Simulation summary

SrAgVTe3 in P21/m, #11, (100) surface plane, film 7.6 angstroms in thickness | r2SCAN meta-GGA | mean nearest-neighbour distance: 2.804 Å | slab thickness between the outermost nuclei: 6.507 Å | shortest interatomic distance: 2.709 Å
Ti4SnC2P in P-6m2, Sc substituting for Ti (site 2 of 2), 1 in 16 | r2SCAN meta-GGA | substitutional energy: 0.20 eV
Ba5RhAu2 in Pbam, #55, (010) surface plane, film 13.4 angstroms in thickness | HISS | calculated band-gap energy: 0.00 eV
FrAt in Pm-3m, Br substituting for At, 1 in 16 | HSE06 hybrid DFT | lattice parameter along the a axis: 4.784 Å | doped-site bond distance d_avg, averaged over the 8 nearest neighbours: 4.056 Å | per-atom volume change ΔV/V_0: -1.293 %
MgIrP in Pnma, #62, (100) surface plane, film 12.7 angstroms in thickness | HSE06 hybrid DFT (remark: doubtful: it includes the strain energy of another functional's geometry) | surface energy: 1.36 J/m2
InAl2As3 in Cmc21, #36 | SCAN+rVV10 | calculated band-gap energy: 1.57 eV
YAgAl2 in C2/m, #12, neutral Y monovacancy (16-fold site), 36-atom host supercell | N12 | density of states within about 0.4 eV of the Fermi energy: 0.491 states/eV per atom
In2Ga4PAs5 in P3m1, #156, Pb incorporated on the In sublattice (next to 1 As and 3 P), 12.5% Pb-doped | HSE06 hybrid DFT (remark: doubtful: the run may have ended in a false, metastable or unconverged electronic or spin state) | calculated highest occupied to lowest unoccupied eigenvalue gap: 0.000 eV | net spin magnetisation per cell: 0.000 μ_B | largest single-site spin moment (m_max): 0.000 μ_B
MnSe in R-3m, #166, neutral Se monovacancy (site 1 of 2), 24-atom host supercell, Se-rich regime | AM05 (remark: not the ground state; doubtful: it includes the strain energy of another functional's geometry) | formation energy E_f: 2.87 eV
zircon-type HfSiO4, Na incorporated on the Hf sublattice, 16.7% Na-doped | r2SCAN meta-GGA | lattice parameter along the a axis: 6.573 Å | lattice constant c: 6.069 Å | doped-site bond distance d_avg, averaged over the 8 nearest neighbours: 2.350 Å | per-atom volume change ΔV/V_0: 2.262 %
ZrTiPdIn in P4mm, #99, (110) surface plane, film 12.8 angstroms in thickness | rev-vdW-DF2 | work function Φ: 4.23 eV
Ti4CrAlN2 in P-6m2, #187 | DFT-LDA (remark: doubtful: the run may have ended in a false, metastable or unconverged electronic or spin state) | density of states within about 0.4 eV of the Fermi energy: 0.920 states/eV per atom | largest single-site spin moment (m_max): 0.000 μ_B
AgSnCl3 in R-3, #148, (10-10) surface plane, film 4.1 angstroms in thickness | DFT (PBEsol) | calculated direct gap E_g,dir: 3.157 eV
BeZnTe2 in Pmc21, #26, (010) surface plane, film 7.1 angstroms in thickness | HSE06 hybrid DFT | mean nearest-neighbour distance: 2.492 Å | slab thickness between the outermost nuclei: 5.047 Å | shortest interatomic distance: 2.474 Å
Y8Sb3PTe4 in R-3m, neutral Sb vacancy, 32-atom cell, from the pure elements | SOGGA (remark: doubtful: it includes the strain energy of another functional's geometry) | formation energy E_f: 3.49 eV
atokite (Pd3Sn), Mg incorporated on the Sn sublattice, 1 out of 8 | DFT (PBEsol) (remark: doubtful) | net spin magnetisation per cell: 0.192 μ_B | largest single-site spin moment (m_max): 0.009 μ_B
MoO2Cl2 in Cc, neutral Mo interstitial, 30-atom cell | rVV10 | net spin magnetisation per cell: 2 μ_B
PtNi3 in R-3m, (10-10) surface, 6.0 Å film | HISS | magnetization M: 0.85 μB per atom
ordered Ga0.5Al0.5P0.5Sb0.5 in P3m1, #156 | sX-LDA | calculated highest occupied to lowest unoccupied eigenvalue gap: 0.017 eV
Ta3V3Rh2 in R32, #155, neutral Rh monovacancy, 32-atom host supercell | N12 | density of states within about 0.4 eV of the Fermi energy: 1.065 states/eV per atom
V4NiGaC2 in P-6m2, #187, Al incorporated on the Ga sublattice, 1 out of 4 | r2SCAN meta-GGA | lattice parameter along the a axis: 2.879 Å | lattice constant c: 12.59 Å | doped-site bond distance d_avg, averaged over the 12 nearest neighbours: 2.790 Å | per-atom volume change ΔV/V_0: 0.062 %
Ti8Ir2Ga in C2/m, #12, (110) surface plane, film 12.3 angstroms in thickness | r2SCAN meta-GGA | density of states within about 0.2 eV of the Fermi energy: 1.052 states/eV per atom
Ca3PdZn8 in C2/m, #12, Na incorporated on the Ca sublattice (16-fold site), 1 out of 9 | DFT (PBEsol) | density of states within about 0.4 eV of the Fermi energy: 0.409 states/eV per atom
Sc4Co3RuC8 in I-42m | TASK | density of states within about 0.4 eV of the Fermi energy: 0.330 states/eV per atom
PdPt5AlIn in Immm, #71 | HSE06 hybrid DFT | calculated band-gap energy: 0.00 eV
2H-NbS2 in P63/mmc, Sc substituting for Nb, 12.5% Sc | DFT-LDA (remark: doubtful: the cells may differ in a second way, such as a distortion that only some of them made, so their differences needn't come from the stated change) | density of states within about 0.4 eV of the Fermi energy: 0.609 states/eV per atom
Ta3Mo in P21/m, #11, (010) surface plane, film 4.6 angstroms in thickness | BEEF-vdW | work function Φ: 4.77 eV
In2Ga3N3As2 in Cm, (010) surface, 3.6 Å film | HSE06 hybrid DFT | E_vac − E_VBM: 5.77 eV
α-Gd2NCl3, neutral Cl monovacancy (4-fold site), 24-atom host supercell | HSE06 hybrid DFT (remark: doubtful: the run may have ended in a false, metastable or unconverged electronic or spin state) | calculated max. energy gap near E_F: 3.567 eV | calculated highest occupied to lowest unoccupied eigenvalue gap: 0.000 eV | net spin magnetisation per cell: 55.5 μ_B
Pd4NiCu3 in P4/mmm | r2SCAN meta-GGA | density of states within about 0.4 eV of the Fermi energy: 0.677 states/eV per atom | spin polarization near E_F: -43.21 % | largest single-site spin moment (m_max): 1.126 μ_B
Ta3V3SiGe2 in P-62m, #189 | DFT (PBEsol) | volume: 14.7 Å^3/atom
Ba2Au4In3Sb in C222, #21 | mBEEF | density of states within about 0.4 eV of the Fermi energy: 0.497 states/eV per atom